First-principles data

Q: What does PBEsol ΔSCF on r2SCAN+rVV10 geometries give for an N atom (in C6H20GeHfN3O3; bonded to 2 C and Hf; one of 3 alike) of the adsorbed product of the step Ge-O-H* + Hf(NMe2)4 → Ge-O-Hf(NMe2)3* + HNMe2 (earlier: GeCl4 binds at O-H and loses Cl as HCl, then H2O replaces the grafted group's Cl with OH, releasing HCl (three times)) on α-cristobalite SiO<sub>2</sub>(101) surface with 4.9 single silanol groups per nm² (surface coverage 0.61 nm⁻²) (remark: not checked against measurements; the product may have lower forms)?
A: The N 1s core-level shift with respect to N bound to 2 C and Hf in gas-phase Hf(NMe2)4 is -0.05 eV.

Task: estimate the scalar-relativistic CCSD(T) result for a pair of neutral Cl and Ar atoms in vacuum (lowest-lying state found, classical elastic scattering, repulsive part of the interaction, vs. relative kinetic energy) (remark: not checked against measurements).
Answer: diffusion cross-section Q⁽¹⁾ at E = 100 eV 3.45 Å², diffusion cross-section Q⁽¹⁾ at E = 300 eV 1.99 Å² and diffusion cross-section Q⁽¹⁾ at E = 1000 eV 0.861 Å²

Task: estimate the HSE06 result for a vacancy of Ga in zinc-blende GaP [F-43m] (charge 0, spin 3/2, about Td symmetry, nucleus: Ga with 4 P at 2.36 to 2.38 Å, 2.36 Å from the atom with the most spin, mean of 12 alike) (remark: the isotropic part lacks core polarization).
Answer: ⁶⁹Ga isotropic hyperfine coupling -10.7 MHz and dipolar hyperfine coupling T(⁶⁹Ga) (A∥ = A<sub>iso</sub> + 2T) 1.67 MHz

Task: estimate the HSE06-D3(BJ)//r2SCAN+rVV10 result for the reaction O-H* + MoO2(acac)2 → O-MoO2(acac)* + Hacac (MoO2(acac)2 = bis(acetylacetonato)dioxomolybdenum) on β-Si<sub>3</sub>N<sub>4</sub>(0001) with mixed OH/NH termination (6.0 and 6.0 groups per nm², respectively) (lateral cell area: 1.50 nm²) (remark: r2SCAN+rVV10 missed its lab check on barriers; the slab has a lower form).
Answer: activation barrier from the adsorbed state 0.75 eV and transition-state energy relative to the separated reactants -0.72 eV

Q: What does ωB97X-D3(BJ) give for gaseous MoCp(CO)⁻ (quintet, anion of: carbonyl(cyclopentadienyl)molybdenum) (remark: a ground state's spin is unsure)?
A: The minimum center–ligand bond length r(Mo–C) is 1.938 Å, the longest center-to-ligand Mo–C distance is 2.444 Å and the θ(C-Mo-Cp) is 154 °.

Q: What does r2SCAN ΔSCF on r2SCAN+rVV10 geometries give for a surface Rh atom (bonded to H and 9 Rh, and to B of the adsorbate; 0.1 Å above the adsorbate-free surface's top heavy atom; one of 3 alike) beside intact adsorbed BH3 on clean Rh(111) (surface coverage 1.01 nm⁻²) (remark: its lab check passed, but had no case like this)?
A: The Rh 3d5/2 binding energy (referenced to the Fermi level, calibrated to one measured line) is 307.18 eV, the Rh 3d5/2 BE shift from the substrate signal is -0.03 eV, the ΔBE_initial(Rh 3d5/2) vs. substrate peak is -0.21 eV and the final-state contribution to the Rh 3d5/2 core-level shift relative to the substrate peak is 0.18 eV.

Q: What does PBEsol + Landauer transport give for the CsCl-type NiAl(110) / 6.9 B atoms per nm² / CsCl-type NiAl(110) junction (listed from the bottom up, close-packed rows parallel) (remark: the same calculation in r2SCAN missed its lab check on sharp joins of pure metals; an idealized interface; a lower structure may exist)?
A: The RA is 0.655 fΩ m², the ⟨R⟩, average electron reflection probability is 40.3 % and the Landauer G/A is 0.6155 ×10¹⁵ S/m².

Q: What does r2SCAN give for layered hexagonal AlN doped with 16.7 cat% Y, held flat (unstressed, disorder represented by a single Al<sub>40</sub>Y<sub>8</sub>N<sub>48</sub> quasirandom cell) (remark: not checked against measurements)?
A: The a is 3.402 Å and the lattice parameter c is 4.383 Å.

Task: estimate the r2SCAN+rVV10 result for MeNH2 adsorbed on bare Cu(111) (adsorbed without dissociation, 1.14/nm²) (remark: this method missed its lab check).
Answer: adsorption energy E<sub>ads</sub> (negative = exothermic) -0.99 eV

Task: estimate the r2SCAN+rVV10 result for wurtzite Al0.67Sc0.33N with P on 8.33% of the anion sites (stress-free, one quasi-random Al32Sc16P4N44 cell, single domain).
Answer: frozen-ion piezoelectric constant e33 -0.52 C m⁻², ion-relaxation contribution to e33 2.39 C m⁻² and clamped-ion C33 360 GPa

Task: estimate the harmonic transition-state theory on rev-vdW-DF2 result for the reaction tmeda* → CH3N(CH3)CH2CHN(CH3)CH3* + H* on Si-terminated NiSi2(111) (tmeda: tetramethylethylenediamine) (remark: this method missed its lab check on barriers; the barrier may be too low, as DFT didn't follow the whole path).
Answer: log10(k<sub>f</sub>/s⁻¹) at 200 °C -0.2, log10(k<sub>f</sub>/s⁻¹) at 300 °C 2.5, log10(k<sub>f</sub>/s⁻¹) at 400 °C 4.3, log10 k<sub>b</sub> (s⁻¹ per site, unit coverages) at 300 °C 2.8 and log₁₀ of the surface reaction probability per collision from the gas phase at 300 °C -4.2

Q: What does r2SCAN+rVV10 give for the reaction Sn* + F* + Si(CH3)3(OCH3)(g) → Sn(OCH3)* + SiF(CH3)3(g) at a top Sn atom (originally bonded to 6 F) on (001) SnF<sub>4</sub> (lateral cell area of 1.65 nm²) (remark: not checked against measurements)?
A: The ΔE of ligand uptake is -0.49 eV.

Task: estimate the r2SCAN on r2SCAN+rVV10 geometries result for a C atom (in C5H7O2; bonded to O and 2 C; one of 2 alike) of reacted acetylacetone (enol) (split into C5H7O2 (on Zr) and H (on O)) on ZrO<sub>2</sub>(-111) (monoclinic, hydroxylated, bridging OH at 4.5 nm⁻²) (surface coverage 0.75 nm⁻²) (remark: other products may be lower; less sure, as electrons probably drifted into a level that the hole pulls down).
Answer: Bader charge on C in the core-hole state, including the charge of the hole -0.35 e and screening electrons gained by the adsorbate with the core hole (Bader count, which overstates charge transfer) 0.23

Task: estimate the HSE06 on r2SCAN geometries result for an O atom (bonded to 1 In, 1 Ga and 2 Zn; 2.70 Å from the defect) at an O vacancy (charge +2; the missing O was bonded to 2 In, 1 Ga and 1 Zn; nearest metals Ga at 2.2 Å, Zn at 2.4 Å, In at 2.4 Å, In at 3.0 Å and Zn at 3.4 Å) in amorphous InGaZnO4 (remark: such values missed their lab check; a learned potential made the glass; the sign means little, as η is near 1).
Answer: ¹⁷O quadrupolar coupling constant C_Q -3.26 MHz

Q: What does r2SCAN give for Ti substituting for W at the (211) twin boundary in C11b WSi<sub>2</sub> (solute concentration at the boundary of 1 atom/0.85 nm²) (remark: not checked against measurements)?
A: The Rice-Wang change in cleavage work per impurity atom (negative when embrittling), impurity at its minimum-energy site on either cleaved surface is -0.16 eV, the solute-induced change in work of separation, with the solute at its most stable site on either fracture surface is -0.03 J m-2 and the energy to transfer the solute from a substitutional site in bulk WSi<sub>2</sub> to its most stable site on either fracture surface is -0.65 eV.

Task: estimate the rev-vdW-DF2 result for the reaction Ir(MeCp)* → Ir(cyclo[C(CH2)CHCHCHCH])* + H* on Ir(111) (remark: the barrier may be too low, as DFT didn't follow the whole path).
Answer: TS C···H distance (bond cleavage) 1.94 Å, ν‡ (magnitude of the imaginary frequency, fixed slab) 133 cm⁻¹, net Bader charge of the adsorbate at the transition state 0.26 e and ZPE correction to E<sub>a</sub>,fwd -0.16 eV

Task: estimate the scalar-relativistic r2SCAN result for a pair of neutral Se and Kr atoms in vacuum (most stable electronic state found, E = 0 for the dissociated atoms) (remark: not checked against measurements).
Answer: energy relative to the separated atoms at R = 3.5 Å -0.005 eV

Q: What does scalar-relativistic r2SCAN give for an isolated pair of neutral Al and S atoms (lowest electronic state found, head-on collision, by centre-of-mass energy) (remark: not checked against measurements)?
A: The distance of closest approach at 1000 eV is 0.4034 Å and the distance of closest approach at 3000 eV is 0.2437 Å.

Q: What does HSE06 give for La<sub>3</sub>HfSb<sub>5</sub> [No. 193] (at the r2SCAN equilibrium geometry) (remark: without dispersion, so weakly bound layers or chains may lie too far apart)?
A: The ρ₀λ product along a (constant mean free path approximation) is 79.5 ×10⁻¹⁶ Ω m², the resistivity–mean free path product for transport along c, constant-λ approximation is 20.6 ×10⁻¹⁶ Ω m² and the ρλ product (constant mean free path, from the direction-averaged conductivity) is 40.8 ×10⁻¹⁶ Ω m².

Q: What does r2SCAN give for Pca21-phase Hf<sub>0.5</sub>Zr<sub>0.5</sub>O<sub>2</sub> with aluminum on 6.25% of its cation sites, 1.56% of its O sites vacant to compensate and a further 3.12% vacant without compensation (0 GPa, one Hf<sub>15</sub>Zr<sub>15</sub>Al<sub>2</sub>O<sub>61</sub> quasirandom supercell, spatially uniform +P to −P switching, cross-plane oxygen motion through Pbcm) (remark: the same calculation in r2SCAN+rVV10 missed its lab check; real films switch at far lower fields)?
A: The intrinsic E<sub>c</sub> from the steepest slope of the path (forward) is 18.4 MV/cm and the intrinsic coercive field from max. dE/dP along the path, backward switching is 14.6 MV/cm.

Task: estimate the HSE06 result for interstitial Al in zinc-blende GeSi [F-43m] (remark: a lower state may be missing; a charge may not be stable; a further charge may be stable; this method missed its lab check).
Answer: highest thermodynamically stable charge state 1 e

Q: What does ωB97M-V/C-PCM//B3LYP-D4 give for the aqueous cleavage of the Si-O bond of Si(OH)3-OSi(OH)3 (a cluster model of SiO2) by water (helped by acetic acid) (3 further explicit waters, etchant at 1 mol/L, associative path) (remark: this method missed its lab check; in ωB97M-V/SMD it lies below a neighboring minimum, so is no barrier from that side)?
A: The free energy of the third transition state (Si-O bond breaking) with respect to the isolated reactants at 25 °C is 66.1 kJ/mol.

Task: estimate the PBEsol on r2SCAN geometries result for a single Cu impurity in OSG (SiCOH) with a CH3/Si ratio of 1 (charge state 0, averaged over cells) (remark: not checked against measurements; the glass is a bond-switching model; charge or spin leaves the guest in some cells; a lower path may be missing).
Answer: overall barrier to travel 10 Å from the most stable position 1.66 eV

Q: What does rev-vdW-DF2 give for the CH<sub>3</sub>CH(CH<sub>3</sub>)O adlayer on the Si/Ti-terminated C54-TiSi<sub>2</sub>(131) surface (a < b < c) (simulation cell of 1.11 nm² in the surface plane) (remark: a forced packing, past saturation)?
A: The φ (coverage 6.3 nm⁻²) is 3.11 eV and the mean net charge per adsorbate from Bader analysis, coverage 6.3 per nm² is -0.71 e.